* GeSi7C2 in R3m, -3% biaxial strain in the (0001) plane, other dimensions held: HSE03 calculated band gap Eg 0.00 eV
* Mg2AuRh in Fm-3m, constrained to the Mg2AuAg lattice: DFT-r2SCAN density of states within about 0.2 eV of the Fermi energy 0.502 states/eV per atom, ⟨vF⟩ 6.171 10⁵ m/s, isotropically averaged Drude plasma energy 6.311 eV, orientation-averaged ρλ product 9.348 10⁻¹⁶ Ω m²